DFT results

Task: estimate the PBEsol result for Zn2Ge2P3Sb in C2.
Answer: aggregate shear-wave velocity VS 3.036 km/s and θD from elastic constants 360.7 K

Task: estimate the PBEsol result for Cr5FeIr2N2 in I4/mmm.
Answer: aggregate shear-wave velocity VS 4.066 km/s and θD from elastic constants 609.2 K